Within harmonic transition-state theory on r2SCAN+rVV10//rev-vdW-DF2, the elementary step CCCHCCHO* + O* → CCCHCCO* + OH* on Cu(111) (remark: the same calculation in rev-vdW-DF2 missed its lab check on barriers) is found to have a log10 of the forward reaction rate per site in s⁻¹ at unit coverages and 200 °C of 1.4, a log10 of the forward reaction rate per site in s⁻¹ at unit coverages and 300 °C of 3.6, a log10 of the forward reaction rate per site in s⁻¹ at unit coverages and 400 °C of 5.1 and a log10 of the site-normalized backward rate constant in s⁻¹ at unit coverages, 300 °C of 2.6. the reaction Mo(cyclo[C(CH2CH2)CHCHCHCH])(EtCp)* → Mo(EtCp)* + cyclo[C(CH2CH2)CHCHCHCH]* on Mo(110) was studied in harmonic transition-state theory on r2SCAN+rVV10//rev-vdW-DF2 (remark: the same calculation in rev-vdW-DF2 missed its lab check on barriers), where its log10 of the forward rate coefficient in s⁻¹ at 200 °C equals 4.8, its log10 of the forward rate coefficient in s⁻¹ at 300 °C equals 6.4, its log10 of the forward rate coefficient in s⁻¹ at 400 °C equals 7.5 and its log10 of the site-normalized backward rate constant in s⁻¹ at unit coverages, 300 °C equals 5.5. the reaction Al(CH3CH(CH3)O)Cl2* → AlCl2* + CH3CH(CH3)O* on Al-terminated Al3Ti(110) was studied in harmonic transition-state theory on r2SCAN+rVV10//rev-vdW-DF2 (remark: the same calculation in rev-vdW-DF2 missed its lab check on barriers), where its log10 of the forward rate coefficient in s⁻¹ at 200 °C equals 2.8, its log10 of the forward rate coefficient in s⁻¹ at 300 °C equals 4.5, its log10 of the forward rate coefficient in s⁻¹ at 400 °C equals 5.8, its log10 of the site-normalized backward rate constant in s⁻¹ at unit coverages, 300 °C equals 8.7 and its log10 of the reaction probability per incident gas molecule at 300 °C equals 0.0. Within harmonic transition-state theory on r2SCAN+rVV10//rev-vdW-DF2, the dissociation of adsorbed CH3CH2CH2 into adsorbed CH3CH2CH and H on the Al/Sc-terminated Al3Sc(111) surface (remark: the same calculation in rev-vdW-DF2 missed its lab check on barriers) is found to have a log10 of the forward rate coefficient in s⁻¹ at 200 °C of 4.2, a log10 of the forward rate coefficient in s⁻¹ at 300 °C of 5.7, a log10 of the forward rate coefficient in s⁻¹ at 400 °C of 6.8 and a log10 of the site-normalized backward rate constant in s⁻¹ at unit coverages, 300 °C of 1.3. Within harmonic transition-state theory on rev-vdW-DF2, the reaction CH3OH* + O* → CH3O* + OH* on Ru(10-11) (remark: this method missed its lab check on barriers) is found to have a log10 of the forward reaction rate per site in s⁻¹ at unit coverages and 200 °C of 10.4, a log10 of the forward reaction rate per site in s⁻¹ at unit coverages and 300 °C of 10.6, a log10 of the forward reaction rate per site in s⁻¹ at unit coverages and 400 °C of 10.8 and a log10 of the site-normalized backward rate constant in s⁻¹ at unit coverages, 300 °C of 7.8. Within harmonic transition-state theory on r2SCAN+rVV10//rev-vdW-DF2, the reaction BN* → B* + N* on Si-terminated MnP-type RhSi(011) (axes b < a < c) (remark: the same calculation in rev-vdW-DF2 missed its lab check on barriers) is found to have a log10 of the forward rate coefficient in s⁻¹ at 200 °C of -18.1, a log10 of the forward rate coefficient in s⁻¹ at 300 °C of -12.7, a log10 of the forward rate coefficient in s⁻¹ at 400 °C of -8.9 and a log10 of the site-normalized backward rate constant in s⁻¹ at unit coverages, 300 °C of 5.8. Within harmonic transition-state theory on r2SCAN+rVV10//rev-vdW-DF2, TiBr4(ads) → TiBr3(ads) + Br(ads) on Al-terminated γ-TiAl(110) (remark: the same calculation in rev-vdW-DF2 missed its lab check on barriers; the slab's lower magnetic state isn't used) is found to have a log10 of the forward rate coefficient in s⁻¹ at 200 °C of 8.4, a log10 of the forward rate coefficient in s⁻¹ at 300 °C of 9.2, a log10 of the forward rate coefficient in s⁻¹ at 400 °C of 9.8 and a log10 of the reaction probability per incident gas molecule at 300 °C of 0.0. Within harmonic transition-state theory on rev-vdW-DF2, the surface reaction MoO(HCl)(NH)Cl3(ads) → MoO(NH)Cl3(ads) + HCl(ads) on Mo/N-terminated β-Mo2N(001) (remark: this method missed its lab check on barriers; no saddle, as the path falls straight to the products) is found to have a log10 of the forward rate coefficient in s⁻¹ at 200 °C of 12.7, a log10 of the forward rate coefficient in s⁻¹ at 300 °C of 12.7, a log10 of the forward rate coefficient in s⁻¹ at 400 °C of 12.7 and a log10 of the site-normalized backward rate constant in s⁻¹ at unit coverages, 300 °C of -0.2.